Simulation summary

Ti$_5$Si$_3$(0001) slab with Si/Ti termination and a NO adsorbate layer, surface cell area 1.44 nm² / RPBE//rev-vdW-DF2 (remark: not checked against measurements; the surface itself rearranges; at best metastable in rev-vdW-DF2; the program warned about an electronic state; may be far too high, as forms that rebuild the surface were set aside) / mean energy of adsorption per adsorbed species at 9.0 nm⁻² (more negative = stronger binding, zero = unbound): -1.74 eV
an adlayer of AlF on Ir(100), 1.19 nm² cell / RPBE//rev-vdW-DF2 (remark: not checked against measurements) / mean energy of adsorption per adsorbed species at 0.8 nm⁻² (more negative = stronger binding, zero = unbound): -3.65 eV / mean energy of adsorption per adsorbed species at 3.4 nm⁻² (more negative = stronger binding, zero = unbound): -3.75 eV / mean energy of adsorption per adsorbed species at 6.7 nm⁻² (more negative = stronger binding, zero = unbound): -3.76 eV / mean energy of adsorption per adsorbed species at 8.4 nm⁻² (more negative = stronger binding, zero = unbound): -3.68 eV / mean energy of adsorption per adsorbed species at 10.1 nm⁻² (more negative = stronger binding, zero = unbound): -3.56 eV / mean energy of adsorption per adsorbed species at 11.8 nm⁻² (more negative = stronger binding, zero = unbound): -3.38 eV
RuAl(110) slab with Al/Ru termination and a NH$_3$ adsorbate layer, surface cell area 1.01 nm² / RPBE//rev-vdW-DF2 (remark: not checked against measurements; at best metastable in rev-vdW-DF2) / mean energy of adsorption per adsorbed species at 6.9 nm⁻² (more negative = stronger binding, zero = unbound): -0.11 eV
adlayer of cod on Al/Cu-terminated η2-CuAl(001) (axes b < c < a), 1.23 nm² cell, cod: 1,5-cyclooctadiene / RPBE//rev-vdW-DF2 (remark: not checked against measurements; the surface itself rearranges) / mean energy of adsorption per adsorbed species at 3.2 nm⁻² (more negative = stronger binding, zero = unbound): 0.54 eV
surface-bound AlCl on the (100) facet of rhodium, surface cell area 1.16 nm² / optB88-vdW//rev-vdW-DF2 (remark: not checked against measurements; the surface itself rearranges) / mean energy of adsorption per adsorbed species at 12.9 nm⁻² (more negative = stronger binding, zero = unbound): -2.95 eV